Crystal & Space group & Case & Functional & Remark & Result & lab value \\
\hline
Au8Sc7RhS16 & R-3m & - & r²SCANh & - & formation enthalpy -1.31 eV/atom & - \\
Nb3Ge2 & P4/mbm & (201) surface & DFT (PBEsol) & - & surface energy γ 2.01 J/m2 & - \\
(10-10) Ho5Tl4 surface & P6_3/mcm & - & DFT (r2SCAN) & - & WF 3.86 eV & - \\
RbPt2Te3 & R-3m & - & r²SCAN+rVV10 & - & magnetization M 0.00 μB per atom & - \\
diamond-cubic germanium & Fd-3m & H at an interstitial site & r²SCAN, against HSE06's band edges & - & donor ionization energy ΔED from the conduction band edge 0.37 eV; deepest defect transition level, from the nearer of the VBM and CBM 0.37 eV; EA − EV 0.40 eV; formation energy of interstitial H⁺ with the Fermi level at the valence band maximum 1.89 eV & - \\
InGeTe3 & R-3 & (0001) surface & band alignment in G0W0 (on r²SCAN's bands) & - & ionization energy (G0W0) 6.10 eV; G0W0 electron affinity of the most stable surface 4.87 eV & - \\
bismuthinite (bismuth trisulfide) & Pnma & (100) facet & r²SCAN+rVV10 & - & surface energy γ 0.30 J/m2 & - \\
Au3Ga(NO2)4(NO3)16 & P-1 & (001) surface & r²SCAN+rVV10 & may be polar & surface energy γ 0.32 J/m2 & - \\
(101) BaSrSb3 surface & Pnna & - & DFT (r2SCAN) & - & NH3 adsorption energy ΔE_ads in the molecular state from r2SCAN -0.82 eV & - \\
CuCdGaS3 & C2221 & neutral S vacancy, S-rich & DFT (r2SCAN) & - & defect formation energy 2.62 eV & - \\
Pu (plutonium) & I4/mmm & - & DFT (r2SCAN) & - & crystallographic density Dx 16.91 g/cm3; cohesive energy of the solid 3.25 eV/atom; N(EF) 1.98 per eV per atom & density 16 g/cm³ (η, face-centred tetragonal, phase stable 450-472 C); Pu (P21/m): cohesive energy 342 kJ/mol, or 3.54 eV per atom (enthalpy of vaporization at 298 K) \\
La3VO6 & Cmc21 & (110) surface & DFT (r2SCAN) & - & surface energy γ 0.79 J/m2 & - \\